{"formula": "Cs3NbAl2Ge3", "sg": "P-62m, No. 189", "xc": "DFT (PBE)", "density [g/cm^3]": 3.982, "mean nearest-neighbour (NN) spacing [Å]": 3.033, "cell length a [Å]": 7.599, "unit cell dimension c [Å]": 6.367, "avg. NN distance at the Ge site (3 neighbors) [Å]": 2.533}
{"formula": "face-centered cubic cobalt", "xc": "DFT (PBE)", "density [g/cm^3]": 8.903, "mean nearest-neighbour (NN) spacing [Å]": 2.496, "cell length a [Å]": 3.530, "avg. NN distance at the Co site (12 neighbors) [Å]": 2.496, "expt.": "density 8.8 g/cm³ (fcc, 298 K), a = 3.544 Å (γ (β), face-centered cubic)"}
{"formula": "antifluorite magnesium plumbide", "case": "uniaxial [110] strain of +2%", "xc": "DFT (PBEsol)", "density [g/cm^3]": 5.284, "mean nearest-neighbour (NN) spacing [Å]": 2.953, "shortest bond length from Mg to its first coordination sphere [Å]": 2.953, "largest Mg–ligand distance in the first coordination shell [Å]": 2.982, "average transverse strain [%]": -0.504, "expt.": "unstrained Mg2Pb (antifluorite, Fm-3m): density 5.1 g/cm³"}
{"formula": "ordered CoGe0.5Si0.5", "sg": "P4/mmm, No. 123", "xc": "DFT (PBE)", "density [g/cm^3]": 7.715, "mean nearest-neighbour (NN) spacing [Å]": 2.440, "cell length a [Å]": 2.774, "unit cell dimension c [Å]": 6.114, "avg. NN distance at the Co site (13 neighbors) [Å]": 2.596}
{"formula": "LiLaZrTiO6", "sg": "P2/m", "xc": "DFT (PBE)", "density [g/cm^3]": 4.995, "mean nearest-neighbour (NN) spacing [Å]": 2.098, "cell length a [Å]": 5.456, "b [Å]": 4.080, "unit cell dimension c [Å]": 5.689, "β (conventional cell) [degrees]": 90.87}
{"formula": "ordered SnSe0.25S0.75", "sg": "Pm-3m, No. 221", "xc": "DFT (PBEsol)", "density [g/cm^3]": 5.554, "mean nearest-neighbour (NN) spacing [Å]": 2.896, "cell length a [Å]": 5.792, "avg. NN distance at the Sn site (6 neighbors) [Å]": 2.896}
{"formula": "rock-salt sodium bromide", "sg": "Fm-3m, No. 225", "xc": "DFT (PBE)", "density [g/cm^3]": 3.107, "mean nearest-neighbour (NN) spacing [Å]": 3.018, "cell length a [Å]": 6.036, "shortest Na–X distance (X any atom) [Å]": 3.018, "expt.": "density 3.2 g/cm³ (single crystal, 293 K), a = 5.94 Å (NaCl structure, x-ray diffraction)"}
{"formula": "LiBr", "sg": "F-43m", "xc": "DFT (PBEsol)", "density [g/cm^3]": 2.947, "mean nearest-neighbour (NN) spacing [Å]": 2.514, "cell length a [Å]": 5.806, "avg. NN distance at the Li site (4 neighbors) [Å]": 2.514, "expt.": "LiBr (NaCl structure, Fm-3m): density 3.464 g/cm³"}
{"formula": "TlGaSSe", "sg": "P-6m2, No. 187", "xc": "rVV10", "density [g/cm^3]": 5.886, "mean nearest-neighbour (NN) spacing [Å]": 2.590, "cell length a [Å]": 3.924, "unit cell dimension c [Å]": 16.30, "avg. NN distance at the Tl site (4 neighbors) [Å]": 2.763}
{"formula": "KYTi2O6", "sg": "I-42m, No. 121", "xc": "DFT (PBEsol)", "density [g/cm^3]": 4.702, "mean nearest-neighbour (NN) spacing [Å]": 2.056, "cell length a [Å]": 5.356, "unit cell dimension c [Å]": 7.874, "avg. NN distance at the Ti site (6 neighbors) [Å]": 1.959}
{"formula": "Au2In6Sn", "sg": "P-3m1, No. 164", "case": "ordering with P3m1 symmetry, 33% of pairs unlike", "xc": "r2SCAN meta-GGA", "density [g/cm^3]": 8.597, "mean nearest-neighbour (NN) spacing [Å]": 2.861, "cell length a [Å]": 4.706, "unit cell dimension c [Å]": 24.20}
{"formula": "LiMgAs", "sg": "F-43m, No. 216", "case": "uniaxial [001] strain of +1.5%", "xc": "DFT (PBE)", "density [g/cm^3]": 2.927, "mean nearest-neighbour (NN) spacing [Å]": 2.695, "shortest bond length from Li to its first coordination sphere [Å]": 2.695, "largest Li–ligand distance in the first coordination shell [Å]": 2.695, "average transverse strain [%]": -0.292}
{"formula": "Be12Cr", "sg": "I4/mmm, No. 139", "xc": "DFT (PBEsol)", "density [g/cm^3]": 2.492, "mean nearest-neighbour (NN) spacing [Å]": 2.143, "cell length a [Å]": 7.201, "unit cell dimension c [Å]": 4.115, "avg. NN distance at the Cr site (20 neighbors) [Å]": 2.622, "expt.": "density 2.43 g/cm³ (298 K), a = 7.238, c = 4.174 Å (D2b)"}
{"formula": "GaAlNAs", "sg": "Pmm2, No. 25", "xc": "DFT (PBE)", "density [g/cm^3]": 4.657, "mean nearest-neighbour (NN) spacing [Å]": 2.115, "cell length a [Å]": 3.533, "b [Å]": 3.671, "unit cell dimension c [Å]": 5.104, "avg. NN distance at the As site (4 neighbors) [Å]": 2.398}
{"formula": "Sn3HfF10", "sg": "Pmmm, No. 47", "xc": "DFT (PBE)", "density [g/cm^3]": 6.130, "mean nearest-neighbour (NN) spacing [Å]": 2.332, "cell length a [Å]": 3.774, "b [Å]": 6.880, "unit cell dimension c [Å]": 7.559, "average distance from the Sn site to its first coordination shell [Å]": 2.714}
{"formula": "SmMn2AlAs", "sg": "I4mm", "xc": "DFT (PBEsol)", "density [g/cm^3]": 7.101, "mean nearest-neighbour (NN) spacing [Å]": 2.542, "cell length a [Å]": 3.939, "unit cell dimension c [Å]": 10.91, "avg. NN distance at the Sm site (16 neighbors) [Å]": 3.226}